Computed values

Compound  System  Theory  Remark  Dissociation energy (T = 0 K) [eV]
gas-phase dissociation Ir(hfac)(C2H4)⁻ → Ir(C2H4) + hfac⁻  hfac: hexafluoroacetylacetonato  ωB97M-V//ωB97X-D3(BJ)  not checked against measurements  1.84
the gas-phase dissociation Ge(tBu)Cl3⁻ → Ge(tBu)Cl2⁻ + Cl  -  ωB97M-V//ωB97X-D3(BJ)  not checked against measurements  2.35
gas-phase dissociation GaCl3(PMe3)⁻ → GaCl2(PMe3) + Cl⁻  -  ωB97M-V//ωB97X-D3(BJ)  not checked against measurements  1.51
I⁻ + SnBr2 dissociation channel of isolated SnBr2I⁻  -  ωB97M-V//ωB97X-D3(BJ)  not checked against measurements  1.84
the gas-phase dissociation GeCl(NH2)2⁻ → GeCl(NH2) + NH2⁻  -  ωB97M-V//ωB97X-D3(BJ)  not checked against measurements  3.20
the gas-phase dissociation CoOCl⁺ → CoO + Cl⁺  -  ωB97M-V//ωB97X-D3(BJ)  not checked against measurements; the double hybrid and the other functionals disagree; a ground state's spin is unsure  5.79
gas-phase Ti⁻ formation from Ti(NH2)⁻ by NH2 elimination  -  ωB97M-V//ωB97X-D3(BJ)  not checked against measurements  3.94
gas-phase dissociation NHSiMe3⁻ → SiMe3⁻ + NH  parent molecule: trimethylsilylaminyl radical  ωB97M-V//ωB97X-D3(BJ)  not checked against measurements  4.88
gas-phase dissociation S2F2⁺ → SF⁺ + SF  parent molecule: disulfur difluoride  ωB97M-V//ωB97X-D3(BJ)  not checked against measurements  3.23
H⁻ + Ti(O)H dissociation channel of isolated Ti(O)H2⁻  -  ωB97M-V//ωB97X-D3(BJ)  not checked against measurements  3.60
TiO(OH)⁻ + OH dissociation channel of gas-phase TiO(OH)2⁻  -  ωB97M-V//ωB97X-D3(BJ)  not checked against measurements; a ground state's spin is unsure  5.35
gas-phase Cl-loss channel [MoCl(CO)2]⁺ → [Mo(CO)2]⁺ + Cl  -  ωB97M-V//ωB97X-D3(BJ)  not checked against measurements; a ground state's spin is unsure  3.29